Relaxed structures from a DFT study of these cases:
- P on Si's site with added H near the interface of HfO2/SiO2 on Si0.75Ge0.25(001) strained to Si
- P on Si's site near the interface of HfO2/SiO2 on Si0.75Ge0.25(001) strained to Si

They can include metastable forms and reference structures, such as a clean host or a free molecule. Learned potentials proposed many of the starting structures, and made any amorphous part.

A periodic cell (Ge22H4Hf33O130PSi99, charge -1), relaxed in r2SCAN:
289
Lattice="10.8885 0 0 0 10.8885 0 1.0626 -0.3853 38.1647" pbc="T T T"
O 2.851 2.77 0.065
O 8.322 8.137 0.114
Si 4.056 3.868 0.228
Si 9.485 9.276 0.206
Si 1.604 1.754 0.336
Si 2.01 7.067 0.3
Si 4.082 9.395 0.291
Si 7.215 6.986 0.41
Si 7.511 1.808 0.496
Si 9.152 3.577 0.494
Si 0.256 8.148 1.505
Ge 2.84 0.064 1.552
Si 8.524 0.057 1.643
Si 5.687 2.782 1.615
Si 3.08 5.513 1.643
Ge 5.601 8.188 1.641
Ge 8.316 5.398 1.743
Ge 0.08 2.764 1.772
Si 4.308 1.384 2.951
Ge 1.573 4.218 3.009
Si 9.825 6.799 2.972
Si 1.531 9.531 2.981
Ge 7.034 9.619 2.984
Si 6.927 4.099 3.144
Si 4.346 6.812 3.12
Si 9.778 1.301 3.183
Si 5.63 0.052 4.388
Ge 2.948 2.747 4.374
Si 8.36 2.724 4.44
Si 0.221 5.519 4.447
Si 2.926 8.211 4.381
Ge 8.421 8.168 4.362
Si 0.27 -0.034 4.482
Si 5.661 5.478 4.527
Si 1.602 1.378 5.818
Si 6.991 1.381 5.772
Si 4.272 4.113 5.809
Si 9.754 4.107 5.793
Si 7.059 6.834 5.832
Si 1.584 6.867 5.772
Si 9.754 9.534 5.792
Si 4.301 9.559 5.783
Ge 8.374 0.022 7.161
Si 2.984 0.059 7.182
Si 0.232 2.748 7.178
Ge 5.626 2.724 7.173
Ge 2.925 5.5 7.186
Si 8.421 5.475 7.187
Si 5.685 8.206 7.173
Ge 11.082 8.159 7.186
Si 4.303 1.379 8.622
Si 9.756 1.394 8.553
Si 1.563 4.121 8.576
Ge 7.025 4.116 8.571
Si 4.366 6.824 8.561
Si 9.726 6.816 8.613
Ge 1.586 9.58 8.554
Si 7.016 9.558 8.581
Si 11.063 0.025 9.929
Si 2.995 2.84 9.939
Ge 3.005 8.192 9.944
Si 5.709 0.042 9.976
Ge 8.355 2.679 10.001
Si 5.668 5.466 9.98
Si 11.083 5.453 9.963
Si 8.368 8.21 9.96
Si 1.586 1.431 11.137
Si 9.678 4.131 11.325
Si 1.606 6.808 11.28
Si 7.013 6.846 11.322
Si 4.382 9.566 11.325
Si 4.418 4.085 11.435
Si 9.702 9.575 11.367
Si 6.961 1.372 11.484
Ge 3.029 0.194 12.525
Ge 11.053 2.672 12.544
Si 11.191 8.227 12.604
Si 3 5.525 12.669
Ge 8.398 5.564 12.77
Ge 5.65 8.13 12.795
Si 8.303 -0.049 12.852
Si 5.879 2.901 12.955
Si 1.603 9.716 13.8
Ge 1.623 4.051 13.852
Si 4.404 1.406 14.076
Si 9.686 1.417 14.06
Si 9.955 6.913 14.053
Si 4.043 7.008 14.216
Ge 7.018 9.396 14.406
Si 7.268 4.812 14.793
Si 0.459 0.235 15.246
Si 2.672 2.469 15.21
Si 11.091 5.241 15.257
Si 3.156 8.908 15.313
Si 8.808 3.136 15.412
Si 5.058 10.434 15.399
O 4.671 6.243 15.548
Si 8.373 7.679 15.586
O 1.585 1.331 15.674
O 7.611 6.238 15.697
P 5.206 4.693 15.78
O 10.072 4.098 15.919
H 0.996 5.87 16.339
O 2.871 3.242 16.617
O 8.308 2.242 16.701
O 11.09 10.297 16.657
H 5.284 -0.056 16.822
O 2.381 8.712 16.784
O 8.832 8.041 17.14
Si 1.196 9.444 17.629
Si 5.414 4.593 18.093
Si 7.951 2.674 18.207
Si 2.593 3.431 18.165
O 6.503 3.394 18.206
O 10.071 5.951 18.192
O 1.096 4.043 18.359
Si 9.761 7.53 18.367
O 11.155 8.353 18.393
O 9.257 3.498 18.749
O 3.879 4.324 18.651
O 1.926 10.367 18.752
O 2.735 2.013 18.915
Si 10.519 4.543 18.86
O 7.631 1.384 19.1
O 6.009 5.579 19.288
Si 2.045 0.791 19.684
O 8.986 7.75 19.814
O 11.416 1.283 20.045
O 6.664 10.039 20.137
Si 7.558 0.492 20.42
O 10.715 4.81 20.439
O 9.13 0.164 20.717
Si 6.359 5.186 20.832
O 2.873 0.504 21.043
Si 10.392 1.003 21.233
O 7.79 4.531 21.207
Si 9.161 7.974 21.405
Hf 5.965 8.763 21.438
O 5.233 4.179 21.481
O 6.337 6.64 21.588
O 7.042 1.2 21.775
O 3.189 5.738 21.808
O 10.307 8.94 21.828
Hf 9.663 4.435 21.98
O 10.011 2.388 22.068
O 4.116 8.206 22.053
O 9.288 6.556 22.249
O 7.802 8.532 22.222
O 2.837 3.112 22.288
Si 3.863 4.347 22.294
O 1.514 7.689 22.314
O 11.099 0.277 22.502
Si 2.973 7.162 22.525
O 5.374 10.244 22.718
Hf 3.113 1.009 22.929
O 11.255 4.784 23.305
Hf 0.676 9.223 23.306
Hf 7.532 6.589 23.451
O 2.576 9.93 23.467
Hf 6.552 0.82 23.662
O 4.877 1.925 23.721
O 1.584 1.813 23.904
O 3.826 4.571 23.964
O 6.432 4.961 23.958
Hf 10.423 1.532 24.114
O 8.823 4.828 24.098
O 8.388 1.949 24.157
O 3.308 7.172 24.202
O 5.842 7.566 24.177
Hf 1.83 3.822 24.315
Hf 4.42 9.16 24.266
O 11.424 7.81 24.831
Hf 10.394 6.011 24.868
O 8.676 7.407 24.921
O 10.616 10.592 24.892
O 6.2 10.115 25.033
Hf 5.005 5.883 25.125
O 3.697 0.317 25.222
Hf 7.474 3.573 25.157
O 10.977 3.053 25.417
O 1.348 5.462 25.613
O 6.552 1.641 25.685
Hf 4.513 2.167 25.862
O 2.698 3.005 26.05
O 5.561 3.982 26.081
Hf 2.13 7.292 26.16
O 3.692 8.745 26.177
O 6.665 6.248 26.472
O 3.73 5.99 26.656
O 9.759 5.974 26.749
O 8.584 9.742 26.663
Hf 6.802 -0.265 26.892
Hf 8.272 7.556 26.916
Hf 10.501 10.397 26.943
O 1.44 0.755 27.006
O 1.262 9.101 27.023
O 7.969 3.73 27.051
Hf 3.003 10.448 27.055
O 9.907 1.429 27.189
Hf 0.924 2.696 27.305
O 4.67 0.874 27.508
O 6.47 8.802 27.704
Hf 6.486 4.893 28.037
O 1.923 6.882 28.223
O 9.955 7.922 28.161
O 7.246 1.112 28.333
O 10.369 3.895 28.347
Hf 8.856 2.475 28.525
O 2.22 3.772 28.474
O 4.884 3.654 28.614
Hf 3.36 5.452 28.645
O 8 6.15 28.693
Hf 9.934 5.837 28.893
O 5.203 6.373 28.996
O 2.754 9.696 29.022
O 10.598 10.312 29.028
Hf 0.812 8.49 29.129
Hf 5.579 1.858 29.352
O 0.907 1.848 29.504
Hf 5.749 8.312 29.537
O 7.281 3.448 29.552
O 5.393 10.469 29.816
O 3.71 1.487 30.048
O 11.044 6.917 30.262
O 9.258 1.858 30.42
Hf 2.341 2.951 30.353
O 2.887 5.093 30.534
O 7.365 8.189 30.517
Hf 10.882 0.471 30.737
Hf 3.588 10.343 30.673
O 9.521 4.644 30.885
O 4.388 8.451 31.039
O 0.901 9.34 31.038
O 5.833 2.487 31.388
Hf 7.911 3.224 31.544
O 1.93 0.835 31.755
O 1.038 3.667 31.805
Si 10.559 4.483 32.105
Si 7.695 8.387 32.087
O 3.486 3.361 32.224
O 7.06 4.912 32.222
Hf 11.149 7.85 32.297
O 9.865 0.078 32.43
O 2.377 7.192 32.41
O 9.156 7.825 32.35
O 7.449 9.934 32.463
Hf 2.496 5.163 32.615
Si 4.818 2.582 32.667
O 7.789 1.687 32.775
O 11.218 5.793 32.77
O 6.485 7.573 32.903
O 3.196 9.818 32.851
O 4.248 1.096 33.031
Si 8.392 0.23 33.076
Si 2.734 0.457 33.144
O 4.711 5.924 33.091
Hf 4.039 7.931 33.112
O 9.739 3.568 33.205
Si 6.362 5.919 33.241
O 5.43 3.301 33.997
O 11.181 8.706 34.082
O 1.914 0.764 34.463
O 2.427 5.178 34.574
O 8.246 0.049 34.698
O 7.174 5.824 34.653
Si 9.965 3.418 34.87
O 3.401 7.59 34.965
O 11.495 2.868 35.198
O 8.772 2.49 35.401
O 9.626 4.9 35.405
O 9.247 7.456 35.385
O 3.476 2.531 35.468
Si 5.104 2.785 35.531
Si 10.745 8.125 35.52
Si 1.945 1.948 35.586
Si 8.478 6.047 35.615
Si 2.427 6.428 35.6
Si 7.793 1.223 35.715
O 6.18 1.548 35.659
O 11.805 6.955 35.866
O 5.443 3.782 36.775
O 10.814 9.2 36.763
O 1.856 1.264 37.047
O 2.841 5.864 37.067
O 7.871 5.974 37.116
O 8.123 0.765 37.215
H 5.797 9.583 37.248
H 10.704 3.622 37.333
O 4.034 7.91 37.965

A periodic cell (Ge22H4Hf33O130PSi99, charge -1), relaxed in r2SCAN:
289
Lattice="10.8885 0 0 0 10.8885 0 1.0626 -0.3853 38.1647" pbc="T T T"
O 2.88 2.735 0.06
O 8.354 8.102 0.111
Si 4.081 3.838 0.23
Si 9.51 9.248 0.21
Si 1.63 1.723 0.333
Si 2.034 7.035 0.302
Si 4.109 9.36 0.276
Si 7.241 6.958 0.41
Si 7.535 1.774 0.492
Si 9.18 3.539 0.484
Ge 2.867 0.028 1.538
Si 0.283 8.116 1.504
Si 8.547 0.025 1.641
Si 5.713 2.747 1.611
Si 3.103 5.479 1.644
Ge 5.628 8.161 1.633
Ge 8.348 5.362 1.727
Ge 0.106 2.729 1.768
Si 4.334 1.344 2.94
Ge 1.597 4.18 3.006
Si 9.851 6.76 2.963
Si 1.564 9.494 2.972
Ge 7.06 9.585 2.98
Si 6.965 4.061 3.128
Si 4.378 6.78 3.108
Si 9.807 1.264 3.176
Si 5.652 0.013 4.38
Ge 2.975 2.703 4.361
Si 8.388 2.683 4.429
Si 0.241 5.478 4.441
Ge 8.445 8.126 4.352
Si 2.954 8.169 4.371
Si 5.704 5.445 4.496
Si 0.304 10.815 4.468
Si 1.633 1.333 5.811
Si 7.019 1.339 5.758
Si 4.319 4.079 5.767
Si 9.775 4.063 5.789
Si 1.611 6.823 5.759
Si 7.084 6.793 5.826
Si 4.327 9.514 5.776
Si 9.788 9.488 5.771
Ge 8.402 -0.032 7.134
Ge 5.652 2.692 7.145
Ge 2.972 5.447 7.144
Si 3.008 0.006 7.178
Si 0.256 2.697 7.165
Si 8.45 5.437 7.184
Ge 0.223 8.117 7.174
Si 5.699 8.154 7.169
Si 9.779 1.331 8.53
Si 1.622 4.067 8.522
Si 4.338 1.339 8.586
Ge 7.037 4.082 8.554
Si 4.355 6.786 8.555
Si 9.772 6.767 8.606
Ge 1.608 9.531 8.556
Si 7.054 9.495 8.553
Si 5.739 -0.013 9.918
Si 11.074 -0.036 9.928
Si 2.995 2.756 9.904
Si 0.297 5.413 9.913
Si 8.398 8.15 9.946
Ge 8.398 2.647 9.955
Si 5.664 5.43 9.957
Ge 2.995 8.138 9.974
Si 1.598 1.359 11.148
Si 9.796 4.076 11.212
Si 7.027 6.792 11.289
Si 4.42 9.53 11.284
Si 7.036 1.287 11.411
Si 4.349 4.064 11.38
Si 1.604 6.764 11.362
Si 9.727 9.501 11.375
Ge 3.01 0.073 12.524
Ge 11.08 2.622 12.546
Ge 8.431 5.402 12.593
Si 3.027 5.489 12.741
Si 11.112 8.131 12.719
Si 8.363 -0.083 12.834
Si 5.735 2.695 12.76
Ge 5.682 8.134 12.752
Ge 1.58 4.036 13.897
Si 1.683 9.556 13.885
Si 7.079 4.12 14.041
Si 4.336 1.321 14.09
Si 9.774 1.305 14.089
Si 9.713 6.775 14.077
Si 4.259 6.899 14.228
Ge 7.016 9.438 14.36
Si 2.675 2.482 15.245
Si 10.916 5.166 15.237
Si 0.572 0.166 15.282
Si 8.686 2.981 15.287
Si 3.267 8.734 15.39
Si 5.057 10.378 15.409
P 5.609 5.59 15.592
Si 8.113 7.651 15.603
O 1.618 1.339 15.764
O 9.836 4.051 15.838
O 6.925 6.545 15.877
H 0.796 5.793 16.337
O 8.061 2.253 16.635
O 3.082 3.296 16.606
O 11.164 10.249 16.695
H 5.324 -0.086 16.816
O 2.441 8.632 16.856
O 4.984 5.829 17.142
O 8.756 7.94 17.108
Si 1.222 9.35 17.67
O 6.406 3.72 17.986
Si 7.748 2.801 18.117
Si 2.572 3.362 18.134
O 1.029 3.921 18.239
O 10.018 5.881 18.165
Si 5.227 4.782 18.347
Si 9.711 7.459 18.331
O 11.116 8.257 18.345
O 9.149 3.471 18.655
O 2.669 1.881 18.764
O 3.77 4.226 18.845
Si 10.461 4.451 18.788
O 1.881 10.242 18.864
O 7.295 1.619 19.125
O 5.884 5.599 19.579
Si 2.024 0.741 19.686
O 8.947 7.701 19.786
O 11.427 1.296 20.073
O 6.622 10.126 20.139
Si 7.456 0.631 20.381
O 10.69 4.696 20.369
O 9.059 0.347 20.544
O 2.882 0.555 21.048
Si 6.361 5.18 21.053
Si 10.336 1.056 21.209
O 7.811 4.534 21.304
Si 9.176 7.983 21.367
Hf 5.993 8.815 21.448
O 5.277 4.125 21.674
O 6.362 6.661 21.749
O 10.361 8.941 21.697
O 7.023 1.256 21.805
O 3.254 5.752 21.84
Hf 9.712 4.476 21.991
O 10.007 2.43 22.085
O 4.15 8.232 22.076
O 7.843 8.585 22.199
O 9.31 6.592 22.259
O 1.546 7.693 22.303
O 2.819 3.142 22.352
Si 3.866 4.356 22.384
O 10.949 0.265 22.494
Si 3.008 7.181 22.539
O 5.392 10.268 22.732
Hf 3.118 1.024 22.947
O 11.279 4.824 23.317
Hf 0.666 9.225 23.262
O 2.553 9.951 23.45
Hf 7.57 6.639 23.518
Hf 6.557 0.857 23.688
O 4.874 1.95 23.75
O 1.552 1.793 23.886
O 3.812 4.593 24.04
O 6.457 5.006 24.002
Hf 10.402 1.525 24.12
O 8.845 4.87 24.139
O 8.382 1.977 24.173
O 3.331 7.198 24.214
Hf 1.816 3.812 24.341
O 5.87 7.612 24.255
Hf 4.43 9.182 24.28
O 11.453 7.823 24.808
Hf 10.416 6.033 24.903
O 10.616 10.585 24.897
O 8.724 7.463 24.968
O 6.203 10.148 25.049
O 3.695 0.325 25.218
Hf 7.488 3.604 25.184
Hf 5.026 5.916 25.162
O 10.979 3.062 25.423
O 1.362 5.472 25.639
O 6.56 1.667 25.709
Hf 4.524 2.188 25.879
O 2.694 2.991 26.062
O 5.57 4.001 26.108
Hf 2.141 7.31 26.167
O 3.701 8.764 26.187
O 6.694 6.254 26.501
O 3.743 6.018 26.678
O 8.585 9.762 26.694
O 9.778 5.988 26.781
Hf 6.797 -0.254 26.914
Hf 10.507 10.405 26.948
O 1.439 0.759 27.011
Hf 8.283 7.578 26.958
O 1.264 9.104 27.029
O 7.984 3.743 27.076
Hf 3.006 10.461 27.061
O 9.91 1.438 27.194
Hf 0.925 2.7 27.319
O 4.678 0.874 27.511
O 6.474 8.804 27.716
Hf 6.499 4.899 28.067
O 1.93 6.893 28.233
O 9.955 7.936 28.193
O 7.253 1.119 28.351
O 10.378 3.897 28.364
Hf 8.865 2.478 28.54
O 2.229 3.78 28.478
O 4.892 3.654 28.631
Hf 3.363 5.462 28.657
O 8.012 6.154 28.725
Hf 9.944 5.838 28.917
O 5.211 6.374 29.013
O 2.761 9.705 29.025
O 10.612 10.321 29.036
Hf 0.822 8.497 29.139
Hf 5.588 1.862 29.369
O 0.919 1.853 29.508
O 7.292 3.451 29.569
Hf 5.754 8.314 29.55
O 5.4 10.468 29.822
O 3.718 1.487 30.054
O 11.062 6.918 30.275
O 9.272 1.861 30.433
Hf 2.354 2.955 30.357
O 2.894 5.096 30.542
O 7.374 8.188 30.523
Hf 10.896 0.473 30.745
Hf 3.594 10.342 30.68
O 9.535 4.645 30.897
O 4.392 8.45 31.046
O 0.916 9.341 31.047
O 5.847 2.48 31.398
Hf 7.926 3.222 31.559
O 1.942 0.833 31.76
O 1.051 3.663 31.813
Si 10.572 4.479 32.116
Si 7.706 8.384 32.093
O 3.502 3.36 32.226
O 7.069 4.909 32.225
Hf 11.162 7.847 32.305
O 9.876 0.071 32.432
O 2.388 7.189 32.42
O 9.168 7.823 32.354
O 7.457 9.932 32.463
Hf 2.509 5.16 32.623
Si 4.829 2.577 32.674
O 7.801 1.681 32.785
O 11.23 5.79 32.781
O 6.496 7.57 32.909
O 3.206 9.813 32.858
O 4.257 1.091 33.034
Si 8.404 0.222 33.079
Si 2.744 0.452 33.149
O 4.722 5.921 33.096
Hf 4.049 7.927 33.123
O 9.75 3.559 33.211
Si 6.372 5.916 33.246
O 5.444 3.293 34.003
O 11.196 8.699 34.09
O 1.923 0.755 34.466
O 2.442 5.163 34.579
O 8.261 0.033 34.699
O 7.188 5.816 34.654
Si 9.979 3.405 34.877
O 3.413 7.576 34.973
O 11.511 2.858 35.199
O 8.788 2.473 35.406
O 9.639 4.886 35.409
O 9.262 7.442 35.386
O 3.491 2.519 35.468
Si 5.119 2.77 35.535
Si 10.76 8.111 35.525
Si 1.96 1.937 35.59
Si 8.492 6.034 35.617
Si 2.44 6.412 35.607
Si 7.808 1.205 35.717
O 6.196 1.532 35.658
O 11.819 6.939 35.868
O 5.463 3.765 36.778
O 10.834 9.183 36.769
O 1.875 1.245 37.047
O 2.853 5.836 37.068
O 7.883 5.956 37.115
O 8.14 0.735 37.212
H 5.819 9.542 37.226
H 10.735 3.577 37.322
O 4.063 7.87 37.959

A periodic cell (Ge22H4Hf33O130PSi99, net moment 1 μB), relaxed in r2SCAN:
289
Lattice="10.8885 0 0 0 10.8885 0 1.0626 -0.3853 38.1647" pbc="T T T"
O 2.842 2.757 0.081
O 8.31 8.127 0.13
Si 4.047 3.855 0.228
Si 9.474 9.263 0.206
Si 1.592 1.742 0.329
Si 1.997 7.049 0.297
Si 4.07 9.379 0.283
Si 7.203 6.973 0.405
Si 7.501 1.792 0.489
Si 9.142 3.561 0.487
Ge 2.825 0.047 1.54
Si 0.242 8.128 1.502
Si 8.512 0.042 1.639
Si 5.675 2.763 1.609
Si 3.067 5.496 1.642
Ge 5.587 8.171 1.634
Ge 8.302 5.379 1.733
Ge 0.065 2.744 1.768
Si 4.292 1.364 2.938
Ge 1.556 4.2 3.001
Si 9.807 6.778 2.962
Si 1.518 9.512 2.97
Ge 7.018 9.602 2.974
Si 6.916 4.079 3.132
Si 4.334 6.795 3.113
Si 9.765 1.282 3.177
Ge 8.401 8.145 4.35
Si 5.61 0.03 4.375
Ge 2.931 2.723 4.359
Si 8.344 2.702 4.428
Si 0.199 5.496 4.436
Si 2.908 8.189 4.369
Si 5.652 5.457 4.512
Si 0.257 10.831 4.47
Si 1.587 1.353 5.805
Si 6.973 1.356 5.754
Si 4.26 4.09 5.784
Si 9.732 4.083 5.781
Si 1.563 6.843 5.756
Si 7.042 6.811 5.824
Si 4.281 9.535 5.768
Si 9.74 9.506 5.774
Ge 8.352 -0.012 7.134
Ge 5.608 2.701 7.149
Si 2.962 0.026 7.17
Si 0.208 2.719 7.158
Ge 2.908 5.471 7.155
Si 8.41 5.456 7.178
Ge 11.066 8.136 7.175
Si 5.652 8.174 7.158
Si 9.734 1.354 8.521
Si 1.549 4.094 8.539
Ge 6.995 4.103 8.545
Si 4.312 6.807 8.547
Si 7.003 9.511 8.549
Si 4.29 1.351 8.592
Si 9.725 6.786 8.607
Ge 1.565 9.552 8.551
Si 5.683 -0.012 9.927
Si 11.029 -0.01 9.916
Ge 8.354 2.674 9.949
Si 2.944 2.783 9.898
Si 11.115 5.437 9.948
Si 5.626 5.454 9.946
Si 8.348 8.17 9.941
Ge 2.958 8.158 9.967
Si 1.549 1.387 11.132
Si 9.715 4.094 11.259
Si 6.975 6.816 11.292
Si 4.365 9.538 11.308
Si 7.001 1.291 11.382
Si 4.311 4.092 11.358
Si 1.579 6.785 11.356
Si 9.684 9.524 11.352
Ge 2.955 0.107 12.514
Ge 11.049 2.649 12.547
Si 5.669 2.692 12.73
Si 3 5.501 12.744
Ge 8.342 5.454 12.663
Si 11.084 8.165 12.681
Si 8.328 -0.057 12.819
Ge 5.664 8.155 12.779
Ge 1.548 4.057 13.896
Si 1.59 9.625 13.862
Si 4.289 1.338 14.079
Si 9.745 1.325 14.069
Si 7.028 4.049 14.055
Si 9.732 6.821 14.067
Si 4.221 6.916 14.257
Ge 7.004 9.491 14.375
Si 2.642 2.503 15.241
Si 10.904 5.198 15.24
Si 0.52 0.203 15.311
Si 8.681 2.976 15.328
Si 3.188 8.808 15.334
Si 5.019 10.415 15.405
Si 8.236 7.769 15.621
O 1.576 1.37 15.762
O 9.801 4.093 15.813
O 7.098 6.546 15.818
P 5.534 6.88 16.179
H 0.781 5.816 16.343
O 3.071 3.31 16.587
O 8.135 2.206 16.665
O 11.14 10.268 16.711
H 5.263 -0.056 16.815
O 2.418 8.668 16.816
O 5.072 5.563 16.962
O 8.838 8.02 17.134
Si 1.229 9.382 17.681
O 6.456 3.621 18.011
Si 2.589 3.379 18.128
Si 7.822 2.751 18.156
O 1.06 3.965 18.24
O 10.034 5.904 18.176
Si 5.3 4.701 18.315
Si 9.756 7.486 18.372
O 11.169 8.27 18.378
O 9.204 3.472 18.657
O 2.687 1.905 18.759
O 3.818 4.232 18.799
Si 10.493 4.479 18.816
O 1.918 10.278 18.842
O 7.381 1.561 19.139
O 5.943 5.599 19.495
Si 2.05 0.764 19.693
O 8.973 7.726 19.802
O 11.446 1.306 20.065
O 6.652 10.099 20.146
Si 7.505 0.584 20.41
O 10.719 4.721 20.388
O 9.106 0.302 20.57
O 2.911 0.566 21.042
Si 6.383 5.197 21.004
Si 10.369 1.052 21.217
O 7.825 4.537 21.259
Si 9.183 7.996 21.392
Hf 5.993 8.818 21.472
O 5.278 4.157 21.614
O 6.378 6.671 21.701
O 10.362 8.957 21.728
O 7.062 1.229 21.816
O 3.248 5.761 21.827
Hf 9.713 4.474 22.002
O 10.016 2.429 22.076
O 4.145 8.235 22.05
O 7.848 8.588 22.221
O 2.842 3.143 22.332
O 9.313 6.591 22.255
O 1.544 7.701 22.307
Si 3.878 4.367 22.362
O 11.005 0.281 22.497
Si 3.007 7.189 22.533
O 5.382 10.285 22.74
Hf 3.138 1.033 22.951
O 11.287 4.824 23.314
Hf 0.68 9.235 23.279
Hf 7.574 6.648 23.513
O 2.569 9.957 23.451
Hf 6.569 0.856 23.703
O 4.891 1.961 23.751
O 1.575 1.81 23.89
O 3.827 4.603 24.018
O 6.462 5.014 23.985
Hf 10.42 1.537 24.124
O 8.852 4.871 24.124
O 8.396 1.984 24.175
O 3.337 7.209 24.208
O 5.871 7.621 24.222
Hf 1.834 3.825 24.339
Hf 4.429 9.195 24.29
O 11.457 7.828 24.817
Hf 10.422 6.036 24.904
O 10.625 10.597 24.896
O 8.727 7.462 24.962
O 6.21 10.15 25.054
O 3.705 0.334 25.218
Hf 7.493 3.61 25.178
Hf 5.03 5.924 25.151
O 10.99 3.072 25.421
O 1.371 5.479 25.635
O 6.57 1.672 25.713
Hf 4.532 2.197 25.886
O 2.705 3.006 26.061
O 5.576 4.01 26.093
Hf 2.147 7.316 26.172
O 3.706 8.772 26.192
O 6.695 6.264 26.488
O 3.75 6.024 26.672
O 8.591 9.768 26.691
O 9.782 5.993 26.778
Hf 6.805 -0.25 26.921
O 1.444 0.771 27.009
Hf 8.287 7.585 26.955
O 1.268 9.114 27.031
Hf 10.511 10.416 26.951
O 7.986 3.752 27.071
Hf 3.008 10.47 27.067
O 9.914 1.449 27.192
Hf 0.927 2.71 27.319
O 4.681 0.881 27.514
O 6.483 8.808 27.718
Hf 6.5 4.909 28.057
O 1.935 6.9 28.233
O 9.96 7.941 28.19
O 7.256 1.126 28.354
O 10.379 3.907 28.364
Hf 8.866 2.488 28.539
O 2.231 3.784 28.479
O 4.895 3.658 28.613
Hf 3.366 5.466 28.654
O 8.012 6.165 28.715
Hf 9.944 5.847 28.917
O 5.213 6.38 29.009
O 2.759 9.715 29.028
O 10.611 10.329 29.034
Hf 0.822 8.505 29.14
Hf 5.588 1.873 29.366
O 0.914 1.86 29.506
O 7.289 3.461 29.565
Hf 5.754 8.319 29.55
O 5.4 10.475 29.82
O 3.719 1.498 30.055
O 11.06 6.927 30.277
O 9.268 1.873 30.434
Hf 2.347 2.961 30.359
O 2.895 5.104 30.54
O 7.37 8.193 30.526
Hf 10.889 0.482 30.745
Hf 3.597 10.353 30.68
O 9.526 4.658 30.896
O 4.39 8.46 31.048
O 0.907 9.352 31.048
O 5.84 2.494 31.398
Hf 7.918 3.233 31.556
O 1.936 0.847 31.759
O 1.043 3.678 31.811
Si 10.564 4.493 32.115
Si 7.698 8.393 32.096
O 3.49 3.369 32.229
O 7.06 4.919 32.227
Hf 11.151 7.858 32.303
O 9.869 0.082 32.434
O 2.379 7.202 32.42
O 9.159 7.832 32.362
O 7.449 9.942 32.464
Hf 2.501 5.173 32.617
Si 4.821 2.59 32.673
O 7.793 1.694 32.787
O 11.221 5.802 32.783
O 6.486 7.58 32.912
O 3.199 9.826 32.859
O 4.25 1.105 33.04
Si 8.395 0.234 33.077
Si 2.736 0.464 33.148
O 4.71 5.932 33.095
Hf 4.04 7.94 33.12
O 9.741 3.573 33.211
Si 6.36 5.927 33.243
O 5.429 3.308 34.005
O 11.185 8.709 34.093
O 1.911 0.768 34.465
O 2.426 5.173 34.578
O 8.249 0.046 34.7
O 7.171 5.825 34.656
Si 9.964 3.419 34.874
O 3.402 7.587 34.976
O 11.493 2.872 35.208
O 8.774 2.488 35.413
O 9.623 4.898 35.415
O 9.246 7.454 35.396
O 3.474 2.53 35.48
Si 5.102 2.783 35.532
Si 10.745 8.121 35.523
Si 1.942 1.95 35.585
Si 8.475 6.045 35.614
Si 2.425 6.424 35.601
Si 7.791 1.22 35.711
O 6.179 1.548 35.663
O 11.806 6.955 35.88
O 5.438 3.776 36.784
O 10.806 9.194 36.773
O 1.847 1.259 37.047
O 2.834 5.847 37.069
O 7.861 5.966 37.115
O 8.115 0.752 37.213
H 5.787 9.565 37.24
H 10.704 3.611 37.334
O 4.019 7.895 37.972
